Calculated properties

When amorphous Ge21As18Te47Se14 is calculated with r2SCAN+rVV10 (remark: a learned potential made the glass; this method failed its lab check; its conductivities tend to be low), the Allen–Feldman thermal conductivity κ_AF at T = 100 K is 0.122 W m⁻¹ K⁻¹, the Allen–Feldman thermal conductivity κ_AF at T = 150 K is 0.127 W m⁻¹ K⁻¹, the Allen–Feldman thermal conductivity κ_AF at T = 200 K is 0.129 W m⁻¹ K⁻¹, the Allen–Feldman thermal conductivity κ_AF at T = 250 K is 0.130 W m⁻¹ K⁻¹, the Allen–Feldman thermal conductivity κ_AF at T = 400 K is 0.131 W m⁻¹ K⁻¹ and the Allen–Feldman thermal conductivity κ_AF at T = 500 K is 0.131 W m⁻¹ K⁻¹. When a-In0.19Te0.81 is calculated with r2SCAN+rVV10 (remark: a learned potential made the glass; this method failed its lab check; its conductivities tend to be low), the Allen–Feldman thermal conductivity κ_AF at T = 100 K is 0.127 W m⁻¹ K⁻¹, the Allen–Feldman thermal conductivity κ_AF at T = 150 K is 0.132 W m⁻¹ K⁻¹, the Allen–Feldman thermal conductivity κ_AF at T = 200 K is 0.133 W m⁻¹ K⁻¹, the Allen–Feldman thermal conductivity κ_AF at T = 250 K is 0.134 W m⁻¹ K⁻¹, the Allen–Feldman thermal conductivity κ_AF at T = 400 K is 0.135 W m⁻¹ K⁻¹ and the Allen–Feldman thermal conductivity κ_AF at T = 500 K is 0.135 W m⁻¹ K⁻¹. When a-Ge0.12As0.23Sb0.25Se0.4 is calculated with r2SCAN+rVV10 (remark: a learned potential made the glass; this method failed its lab check; its conductivities tend to be low), the Allen–Feldman thermal conductivity κ_AF at T = 100 K is 0.137 W m⁻¹ K⁻¹, the Allen–Feldman thermal conductivity κ_AF at T = 150 K is 0.145 W m⁻¹ K⁻¹, the Allen–Feldman thermal conductivity κ_AF at T = 200 K is 0.148 W m⁻¹ K⁻¹, the Allen–Feldman thermal conductivity κ_AF at T = 250 K is 0.149 W m⁻¹ K⁻¹, the Allen–Feldman thermal conductivity κ_AF at T = 400 K is 0.151 W m⁻¹ K⁻¹ and the Allen–Feldman thermal conductivity κ_AF at T = 500 K is 0.152 W m⁻¹ K⁻¹. When a-Al0.48Si0.24B0.19Zr0.09O1.665 is calculated with r2SCAN+rVV10 (remark: a learned potential made the glass; this method failed its lab check; its conductivities tend to be low), the Allen–Feldman thermal conductivity κ_AF at T = 600 K is 1.14 W m⁻¹ K⁻¹. We ran r2SCAN+rVV10 on a-Ta0.61Al0.19Nb0.12Si0.08O2.27 (remark: a learned potential made the glass; this method failed its lab check; its conductivities tend to be low) and found that its Allen–Feldman thermal conductivity κ_AF at T = 600 K is 0.796 W m⁻¹ K⁻¹. When amorphous Hf78Si22 oxynitride with 50% N is calculated with r2SCAN+rVV10 (remark: a learned potential made the glass; this method failed its lab check; its conductivities tend to be low), the Allen–Feldman thermal conductivity κ_AF at T = 100 K is 0.352 W m⁻¹ K⁻¹, the Allen–Feldman thermal conductivity κ_AF at T = 150 K is 0.478 W m⁻¹ K⁻¹, the Allen–Feldman thermal conductivity κ_AF at T = 200 K is 0.579 W m⁻¹ K⁻¹, the Allen–Feldman thermal conductivity κ_AF at T = 250 K is 0.655 W m⁻¹ K⁻¹, the Allen–Feldman thermal conductivity κ_AF at T = 400 K is 0.788 W m⁻¹ K⁻¹ and the Allen–Feldman thermal conductivity κ_AF at T = 500 K is 0.832 W m⁻¹ K⁻¹. When a-Ti0.73Hf0.27O2 is calculated with r2SCAN+rVV10 (remark: a learned potential made the glass; this method failed its lab check; its conductivities tend to be low), the Allen–Feldman thermal conductivity κ_AF at T = 100 K is 0.434 W m⁻¹ K⁻¹, the Allen–Feldman thermal conductivity κ_AF at T = 150 K is 0.643 W m⁻¹ K⁻¹, the Allen–Feldman thermal conductivity κ_AF at T = 200 K is 0.803 W m⁻¹ K⁻¹, the Allen–Feldman thermal conductivity κ_AF at T = 250 K is 0.920 W m⁻¹ K⁻¹, the Allen–Feldman thermal conductivity κ_AF at T = 400 K is 1.12 W m⁻¹ K⁻¹ and the Allen–Feldman thermal conductivity κ_AF at T = 500 K is 1.18 W m⁻¹ K⁻¹. We ran r2SCAN+rVV10 on amorphous In74Mg26 oxide (remark: a learned potential made the glass; this method failed its lab check; its conductivities tend to be low) and found that its Allen–Feldman thermal conductivity κ_AF at T = 100 K is 0.428 W m⁻¹ K⁻¹, its Allen–Feldman thermal conductivity κ_AF at T = 150 K is 0.578 W m⁻¹ K⁻¹, its Allen–Feldman thermal conductivity κ_AF at T = 200 K is 0.685 W m⁻¹ K⁻¹, its Allen–Feldman thermal conductivity κ_AF at T = 250 K is 0.758 W m⁻¹ K⁻¹, its Allen–Feldman thermal conductivity κ_AF at T = 400 K is 0.867 W m⁻¹ K⁻¹ and its Allen–Feldman thermal conductivity κ_AF at T = 500 K is 0.899 W m⁻¹ K⁻¹. When a-La0.8Zr0.13Hf0.07O1.6 is calculated with r2SCAN+rVV10 (remark: a learned potential made the glass; this method failed its lab check; its conductivities tend to be low), the Allen–Feldman thermal conductivity κ_AF at T = 100 K is 0.440 W m⁻¹ K⁻¹, the Allen–Feldman thermal conductivity κ_AF at T = 150 K is 0.576 W m⁻¹ K⁻¹, the Allen–Feldman thermal conductivity κ_AF at T = 200 K is 0.663 W m⁻¹ K⁻¹, the Allen–Feldman thermal conductivity κ_AF at T = 250 K is 0.719 W m⁻¹ K⁻¹, the Allen–Feldman thermal conductivity κ_AF at T = 400 K is 0.798 W m⁻¹ K⁻¹ and the Allen–Feldman thermal conductivity κ_AF at T = 500 K is 0.820 W m⁻¹ K⁻¹. When a-HfAlOxNy (Hf:Al = 85:15, O:N = 87:13) is calculated with r2SCAN+rVV10 (remark: a learned potential made the glass; this method failed its lab check; its conductivities tend to be low), the Allen–Feldman thermal conductivity κ_AF at T = 100 K is 0.381 W m⁻¹ K⁻¹, the Allen–Feldman thermal conductivity κ_AF at T = 150 K is 0.530 W m⁻¹ K⁻¹, the Allen–Feldman thermal conductivity κ_AF at T = 200 K is 0.648 W m⁻¹ K⁻¹, the Allen–Feldman thermal conductivity κ_AF at T = 250 K is 0.737 W m⁻¹ K⁻¹, the Allen–Feldman thermal conductivity κ_AF at T = 400 K is 0.887 W m⁻¹ K⁻¹ and the Allen–Feldman thermal conductivity κ_AF at T = 500 K is 0.935 W m⁻¹ K⁻¹. When amorphous Y-doped ZrO₂ (12 cation % Y) is calculated with r2SCAN+rVV10 (remark: a learned potential made the glass; this method failed its lab check; its conductivities tend to be low), the Allen–Feldman thermal conductivity κ_AF at T = 600 K is 1.25 W m⁻¹ K⁻¹. We ran r2SCAN+rVV10 on a-Mg0.36Al0.33Si0.31O1.475 (remark: a learned potential made the glass; this method failed its lab check; its conductivities tend to be low) and found that its Allen–Feldman thermal conductivity κ_AF at T = 600 K is 1.45 W m⁻¹ K⁻¹. When a-Al0.38Nb0.3Mg0.18Hf0.14O1.78 is calculated with r2SCAN+rVV10 (remark: a learned potential made the glass; this method failed its lab check; its conductivities tend to be low), the Allen–Feldman thermal conductivity κ_AF at T = 600 K is 1.11 W m⁻¹ K⁻¹. We ran r2SCAN+rVV10 on amorphous Ge46Ga12As11Se31 (remark: a learned potential made the glass; this method failed its lab check; its conductivities tend to be low) and found that its Allen–Feldman thermal conductivity κ_AF at T = 100 K is 0.220 W m⁻¹ K⁻¹, its Allen–Feldman thermal conductivity κ_AF at T = 150 K is 0.241 W m⁻¹ K⁻¹, its Allen–Feldman thermal conductivity κ_AF at T = 200 K is 0.250 W m⁻¹ K⁻¹, its Allen–Feldman thermal conductivity κ_AF at T = 250 K is 0.254 W m⁻¹ K⁻¹, its Allen–Feldman thermal conductivity κ_AF at T = 400 K is 0.260 W m⁻¹ K⁻¹ and its Allen–Feldman thermal conductivity κ_AF at T = 500 K is 0.261 W m⁻¹ K⁻¹. We ran r2SCAN+rVV10 on a-Zr0.47Ti0.31Hf0.11Mg0.11O1.89 (remark: a learned potential made the glass; this method failed its lab check; its conductivities tend to be low) and found that its Allen–Feldman thermal conductivity κ_AF at T = 100 K is 0.482 W m⁻¹ K⁻¹, its Allen–Feldman thermal conductivity κ_AF at T = 150 K is 0.708 W m⁻¹ K⁻¹, its Allen–Feldman thermal conductivity κ_AF at T = 200 K is 0.872 W m⁻¹ K⁻¹, its Allen–Feldman thermal conductivity κ_AF at T = 250 K is 0.989 W m⁻¹ K⁻¹, its Allen–Feldman thermal conductivity κ_AF at T = 400 K is 1.17 W m⁻¹ K⁻¹ and its Allen–Feldman thermal conductivity κ_AF at T = 500 K is 1.23 W m⁻¹ K⁻¹. When a-Si0.61Zr0.39O2 is calculated with r2SCAN+rVV10 (remark: a learned potential made the glass; this method failed its lab check; its conductivities tend to be low), the Allen–Feldman thermal conductivity κ_AF at T = 600 K is 0.889 W m⁻¹ K⁻¹.